DFT results

Compound & Space group & Case & Functional & Remark & Result \\
\hline
tantalum tin telluride TaSnTe$_{4}$ & - & nanosheet & DFT (PBE) & - & work function Φ 4.85 eV \\
ordered MgSe$_{0.75}$Te$_{0.25}$ & P3m1, no. 156 & - & DFT (r2SCAN) & - & electron effective mass m* 0.22 m₀ \\
ordered Hf$_{0.5}$Zr$_{0.5}$O$_{2}$ & P2$_{1}$/c, no. 14 & - & PBE0@PBE & - & calculated VBM–CBM gap 6.44 eV \\
lead tin titanium oxide Pb$_{2}$SnTiO$_{6}$ & Amm2, no. 38 & - & DFT (PBE) & - & calculated direct band gap 1.762 eV \\
tin silicide SnSi$_{5}$ & C2/m, no. 12 & (100) in-plane biaxial strain of -3% & DFT (LDA) & - & unit cell dimension a 13.29 angstrom; unit cell dimension b 3.828 angstrom; lattice parameter c 10.86 angstrom; mass density 3.416 g/cm3; average nearest-neighbor distance 2.344 angstrom; shortest Si–neighbor distance in the first coordination shell 2.280 angstrom \\
Al$_{4}$TeSe$_{2}$S & P3m1, no. 156 & - & MACE-MPA-0+D3(BJ) (machine-learned potential) & without LO-TO splitting & ω$_{max}$(Γ) 416 cm⁻¹ \\
strontium platinum antimonide SrPtSb & P$\bar{6}$m2, no. 187 & (0001) in-plane biaxial strain of +1.5% & PBE+SOC & - & calculated VBM–CBM gap 0.00 eV \\
Ga$_{2}$CS & P3m1, no. 156 & under biaxial strain of +3% in the (0001) plane, other dimensions fixed & DFT (LDA) & - & energy relative to the unstrained structure 24.26 meV per atom; half-trace of the in-plane stress tensor (compression negative) 7.785 GPa \\